First-principles data

Q: What does r2SCAN meta-GGA give for hexagonal LaPdSn in P6̄2m?
A: The pressure coefficient dω/dp of the highest optical phonon is 4.0 cm-1/GPa, the Gruneisen parameter of the highest phonon mode is 2.10, the minimum mode Grüneisen parameter γ_min (ω ≥ 50 cm-1) is 1.5 and the bulk modulus of elasticity is 87 GPa.

Q: What does r2SCAN meta-GGA give for TmZn2 in Imma?
A: The pressure coefficient dω/dp of the highest optical phonon is 4.2 cm-1/GPa, the Gruneisen parameter of the highest phonon mode is 1.59, the minimum mode Grüneisen parameter γ_min (ω ≥ 50 cm-1) is 0.7 and the bulk modulus of elasticity is 79 GPa.

Task: estimate the r2SCAN+rVV10 result for Dy6FeSb2 in P-62m.
Answer: pressure coefficient dω/dp of the highest optical phonon 2.4 cm-1/GPa, Gruneisen parameter of the highest phonon mode 0.74, minimum mode Grüneisen parameter γ_min (ω ≥ 50 cm-1) 0.5 and bulk modulus of elasticity 65 GPa

Task: estimate the r2SCAN meta-GGA result for monoclinic ordered Mg₀.₇₅Zn₀.₂₅O in Cm.
Answer: pressure coefficient dω/dp of the highest optical phonon 5.3 cm-1/GPa, Gruneisen parameter of the highest phonon mode 1.23, minimum mode Grüneisen parameter γ_min (ω ≥ 50 cm-1) -1.0 and bulk modulus of elasticity 128 GPa

Task: estimate the r2SCAN meta-GGA result for tetragonal BaNb₇O₉ in P4/mmm.
Answer: pressure coefficient dω/dp of the highest optical phonon 4.1 cm-1/GPa, Gruneisen parameter of the highest phonon mode 1.54, minimum mode Grüneisen parameter γ_min (ω ≥ 50 cm-1) -0.57 and bulk modulus of elasticity 213 GPa

Task: estimate the r2SCAN meta-GGA result for WFe2 in P63/mmc.
Answer: pressure coefficient dω/dp of the highest optical phonon 2.8 cm-1/GPa, Gruneisen parameter of the highest phonon mode 1.45, minimum mode Grüneisen parameter γ_min (ω ≥ 50 cm-1) 0.2 and bulk modulus of elasticity 226 GPa

Q: What does r2SCAN meta-GGA give for CsCl-type ScPd?
A: The pressure coefficient dω/dp of the highest optical phonon is 3.4 cm-1/GPa, the Gruneisen parameter of the highest phonon mode is 2.60, the minimum mode Grüneisen parameter γ_min (ω ≥ 50 cm-1) is 2.6 and the bulk modulus of elasticity is 121 GPa.

Task: estimate the r2SCAN meta-GGA result for Ba3Sn2O7 in I4/mmm.
Answer: pressure coefficient dω/dp of the highest optical phonon 7.4 cm-1/GPa, Gruneisen parameter of the highest phonon mode 1.41, minimum mode Grüneisen parameter γ_min (ω ≥ 50 cm-1) 0.37 and bulk modulus of elasticity 125 GPa

Task: estimate the r2SCAN meta-GGA result for Zr3Pd4 in R-3.
Answer: pressure coefficient dω/dp of the highest optical phonon 3.0 cm-1/GPa, Gruneisen parameter of the highest phonon mode 2.38, minimum mode Grüneisen parameter γ_min (ω ≥ 50 cm-1) 1.3 and bulk modulus of elasticity 156 GPa

Q: What does r2SCAN meta-GGA give for rhombohedral ZnAl₄As₄Se in R3m?
A: The pressure coefficient dω/dp of the highest optical phonon is 5.3 cm-1/GPa, the Gruneisen parameter of the highest phonon mode is 1.00, the minimum mode Grüneisen parameter γ_min (ω ≥ 50 cm-1) is -1.0 and the bulk modulus of elasticity is 73 GPa.

Q: What does r2SCAN+rVV10 give for HgCd4Se5 in R3m?
A: The pressure coefficient dω/dp of the highest optical phonon is 4.8 cm-1/GPa, the Gruneisen parameter of the highest phonon mode is 1.30, the minimum mode Grüneisen parameter γ_min (ω ≥ 50 cm-1) is 0.7 and the bulk modulus of elasticity is 54 GPa.

Q: What does r2SCAN+rVV10 give for CdC2H3PO3·H2O in Pmn21?
A: The pressure coefficient dω/dp of the highest optical phonon is -36.7 cm-1/GPa, the Gruneisen parameter of the highest phonon mode is -0.19 and the bulk modulus of elasticity is 18 GPa.